First-principles data

Y2MoO6(100) with a CaF2(110) overlayer was studied in r2SCAN+rVV10, where its work of separation equals 0.868 J/m², its shortest distance across equals 2.22 Å and its interface dipole equals -1.95 eV.
Within r2SCAN+rVV10, CoAl(110) with a ScGe(010) overlayer is found to have a work of separation of 2.56 J/m², a shortest distance across of 2.42 Å and a contact potential of -2.16 eV.